First-principles data

adsorbed CH₂CHCCH on the Si-terminated (011) facet of PtSi (axes chosen so that b < a < c); r2SCAN+rVV10//rev-vdW-DF2 (remark: the same calculation in rev-vdW-DF2 missed its lab check); adsorption energy (negative values indicate binding) -3.32 eV; reaction energy of formation from gaseous CH₄ and gaseous H₂ 4.31 eV
cleavage of the Si–N bond of the silicon nitride cluster model SiF₃-NHSi(OH)₃ by HF in aqueous solution, 3 extra explicit H2O, [etchant] = 1 M, associative pathway; PBE0-D3(BJ)/SMD//B3LYP-D4 (remark: this method missed its lab check; the change with temperature is unreliable; ωB97M-V's Si-N barriers are far below those from measured etch rates); log10 of the Eyring rate constant per bond (s⁻¹) at 80 °C and 1 M etchant 7.2
polar o-Hf₀.₅Zr₀.₅O₂ with 9.38% of the cations replaced by Ce, all stresses relaxed to zero, one SQS model Zr₁₅Hf₁₄Ce₃O₆₄, homogeneous (not domain-wall) switching with polar and spacer layers swapped; r2SCAN+rVV10 (remark: not checked against measurements; another path to the same state is lower); ferroelectric switching energy barrier 85.5 meV per formula unit
peroxide-type STH defect (q = +2) in a-Ga₂O₃, on atoms up to a few Å from a valence-band-edge O atom initially bound to Ga (1.78 Å), Ga (1.92 Å) and Ga (1.94 Å); DFT-r2SCAN (remark: a learned potential made the glass; not checked against measurements, and a related check on crystals missed; a single hole may be bound too weakly; one site in one model; a lower form of another sort isn't counted); effective correlation energy U -0.67 eV